First-principles data

harmonic transition-state theory on r2SCAN+rVV10//rev-vdW-DF2 run on SiCl₂I* dissociation to SiClI* + Cl* on Ni-terminated δ-Ni₂Si(100) (cell axes ordered b < a < c) (remark: the same calculation in rev-vdW-DF2 missed its lab check on barriers; an adsorbate has partly split) finished: base-10 logarithm of the per-site reverse rate constant in s⁻¹ at 300 °C and unit coverages = 6.3
harmonic transition-state theory on rev-vdW-DF2 run on Al(CH₃)₃(ads) → Al(CH₃)₂(ads) + CH₃(ads) on Al₃Sc(111) (Al/Sc termination, Al precoverage 16.4 nm⁻²), 1.16 nm² cell (remark: this method missed its lab check on clean surfaces' barriers; the surface itself rearranges; the layer rearranges into a lower form than its reference; an adsorbed state may be short-lived; only an estimate, as no saddle converged) finished: base-10 logarithm of the per-site reverse rate constant in s⁻¹ at 300 °C and unit coverages = 9.3
harmonic transition-state theory on optB88-vdW//rev-vdW-DF2 run on decomposition of adsorbed Mo(C₆H₆)(CO) to adsorbed Mo(C₆H₆) and adsorbed CO on the Mo(110) surface (remark: the same calculation in rev-vdW-DF2 missed its lab check on barriers; an earlier saddle may be higher) finished: base-10 logarithm of the per-site reverse rate constant in s⁻¹ at 300 °C and unit coverages = 12.2
harmonic transition-state theory on r2SCAN+rVV10//rev-vdW-DF2 run on SiH₄* + Cl* -> SiH₃* + HCl* step on the Si-terminated C54-TiSi₂(111) slab (remark: the same calculation in rev-vdW-DF2 missed its lab check on barriers) finished: base-10 logarithm of the per-site reverse rate constant in s⁻¹ at 300 °C and unit coverages = 8.9
harmonic transition-state theory on optB88-vdW//rev-vdW-DF2 run on surface reaction Ti(C₂H₅)Br₃_ads + H_ads → TiBr₃_ads + C₂H₆_ads on Al-terminated Al₃Ti(110) (remark: the same calculation in rev-vdW-DF2 missed its lab check on barriers; the program warned about an electronic state) finished: base-10 logarithm of the per-site reverse rate constant in s⁻¹ at 300 °C and unit coverages = 1.3
harmonic transition-state theory on RPBE//rev-vdW-DF2 run on the reaction Si2H6* → 2 SiH3* on Si-terminated CoSi2(111) precovered with 16.1 Si per nm², 1.12 nm² cell finished: base-10 logarithm of the per-site reverse rate constant in s⁻¹ at 300 °C and unit coverages = -8.3, log₁₀ of the surface reaction probability per collision from the gas phase at 300 °C = -16.2
harmonic transition-state theory on r2SCAN+rVV10//rev-vdW-DF2 run on dissociation of adsorbed CH₃CH(CH₃)CH₃ into adsorbed CH₃CH(CH₂)CH₃ and an adsorbed H atom on Al-terminated γ-TiAl(110) (remark: the same calculation in rev-vdW-DF2 missed its lab check on barriers; a lower minimum than the products' lies just after the saddle; the slab's lower magnetic state isn't used) finished: base-10 logarithm of the per-site reverse rate constant in s⁻¹ at 300 °C and unit coverages = 1.6
harmonic transition-state theory on rev-vdW-DF2 run on Al(CH₃)₃Cl + RuCl(CO)₃ → Ru(CH₃)Cl(CO)₃ + Al(CH₃)₂Cl reaction with all species adsorbed on Al-terminated RuAl(100) (remark: this method missed its lab check on barriers) finished: base-10 logarithm of the per-site reverse rate constant in s⁻¹ at 300 °C and unit coverages = 8.3
harmonic transition-state theory on r2SCAN+rVV10//rev-vdW-DF2 run on reaction CO* → C* + O* on Al/Ni-terminated NiAl(110) precovered with 8.5 CO per nm², 0.94 nm² cell (remark: the same calculation in rev-vdW-DF2 missed its lab check on clean surfaces' barriers; the surface itself rearranges; the barrier may be too high, as the path starts above the reactants' lowest state; the saddle has no imaginary mode on a rigid slab; the saddle is mainly another motion than the bond's breaking) finished: base-10 logarithm of the per-site reverse rate constant in s⁻¹ at 300 °C and unit coverages = -4.2
harmonic transition-state theory on RPBE//rev-vdW-DF2 run on the reaction Ir(EtCp)(cod)* → Ir(cyclo[C(CHCH3)CHCHCHCH])(cod)* + H* on Al/Ir-terminated IrAl(110), cod: 1,5-cyclooctadiene finished: base-10 logarithm of the per-site reverse rate constant in s⁻¹ at 300 °C and unit coverages = 4.2, log₁₀ of the surface reaction probability per collision from the gas phase at 300 °C = -17.2
harmonic transition-state theory on RPBE//rev-vdW-DF2 run on cleavage of iodine from surface-bound SiCl₂I₂, with SiCl₂I and I both staying adsorbed, on TaSi₂(10-12) terminated by silicon (remark: the surface itself rearranges) finished: base-10 logarithm of the per-site reverse rate constant in s⁻¹ at 300 °C and unit coverages = 0.9
harmonic transition-state theory on r2SCAN+rVV10//rev-vdW-DF2 run on elementary step MoO₂(NH₃)* → MoO₂* + NH₃* on the Mo/N termination of β-Mo₂N(001) (remark: the same calculation in rev-vdW-DF2 missed its lab check on barriers; the program warned about an electronic state) finished: base-10 logarithm of the per-site reverse rate constant in s⁻¹ at 300 °C and unit coverages = 6.4